Calculated properties

With PBEsol, we obtain for rhombohedral ordered Mg<sub>0.5</sub>Zn<sub>0.5</sub>SnO<sub>3</sub> [R3, No. 146] (+1.5% biaxial strain in (0001), no Poisson relaxation) a theoretical smallest direct gap of 1.911 eV. With HSE06@PBE, we obtain for monoclinic Al3 B4 N7 [Cm, No. 8] (at p = 6 GPa) a theoretical smallest direct gap of 4.276 eV. With HSE06, we obtain for tetragonal Al2 In1 N4 Y1 [P-42m, No. 111] a theoretical smallest direct gap of 3.009 eV. With PBE0@PBE, we obtain for rhombohedral dialuminum triselenide (Al<sub>2</sub>Se<sub>3</sub>) [R3, No. 146] (biaxially strained by +1.5% in the (0001) plane) a theoretical smallest direct gap of 2.610 eV. Experiment gives unstrained Al2Se3 (wurtzite, P63mc) a band gap of 3.1 eV (298 K). With PBEsol, we obtain for a two-dimensional structure of Al6 S1 Se5 (+0.5% in-plane biaxial strain) a theoretical smallest direct gap of 1.978 eV. Calculations on trigonal Al1 As3 In2 [P3m1, No. 156] with PBE yield a theoretical smallest direct gap of 0.210 eV. With HSE03, we obtain for trigonal Al2 N3 Sc1 [P3m1, No. 156] (+3% uniaxial strain parallel to [1-100]) a theoretical smallest direct gap of 4.145 eV. Calculations on rhombohedral ordered Ge<sub>1.5</sub>Si<sub>1.5</sub>N<sub>4</sub> [R-3m, No. 166] (biaxially strained by +1% in the (0001) plane) with HSE06@PBE yield a theoretical smallest direct gap of 2.781 eV.